| Crystal | Space group | Method | Result |
|---|---|---|---|
| tetragonal TaV₂Ga | P4/mmm | MS-PBEl | formation energy -0.2 eV/atom |
| rhombohedral Li₄AgCl₅ | R3̄m | HSE | calculated smallest direct gap 4.913 eV; hole mass (harmonic mean over directions) 2.345 m_e; shear modulus (Hill average) 15.78 GPa; Young's modulus (Hill average) 41.00 GPa; elastic constant C11 55.55 GPa; elastic constant C12 21.79 GPa |